Computed values

Compound  Space group  System  Theory  Remark  Enthalpy of formation [eV atom⁻¹]  measured
TaMoCo6  P4/mmm  -  GGA-PBE  doubtful: it includes the strain energy of another functional's geometry  -0.1  -
HfZrVNb2N5  Imm2  -  r²SCAN  doubtful: it includes the strain energy of another functional's geometry  -1.5  -
MoAs (molybdenum monoarsenide)  I4_1md  -  GGA-PBEsol  -  -0.2  -
WTaS4  P-3m1  -  PBE+D3(BJ)  -  -1.1  -
ordered Zr0.5Ti0.5S2  P2_1/m  -  LDA  -  -1.6  -
BaCaHf2O6  P4mm  33% unlike-species pairs, P4mm ordering  optB88-vdW  doubtful: it includes the strain energy of another functional's geometry  -3.7  -
PbCdS2  R-3m  -  GGA-PBEsol  -  -0.5  -
B2 muriate of potash  Pm-3m  -  PBEsol+D3  -  -2.1  KCl (sylvite, Fm-3m): formation enthalpy = -435.9 kJ/mol (298 K)
Pt3NiSiGe3  Pm  -  GGA-PBEsol  -  -0.5  -
W2Ti2Si3Ge  Pmm2  -  PET-OMat-S (machine-learned potential)  -  -0.3  -
SnNiTe2  R-3m  -  vdW-DF  -  0.0  -
In3Ga4AlS8  P3m1  -  PBE+D3(BJ)  -  -0.7  -
BaNbMn4O8  P4/m  -  PBE+U  -  -2.1  -
NbZr2O6  P-3m1  -  GGA-PBEsol  -  -3.1  -
Li4GeCO6  C2  -  r²SCAN  -  -2.0  -
AlSbO4 (aluminium antimonate)  P3_221  -  GGA-PBEsol  -  -1.9  -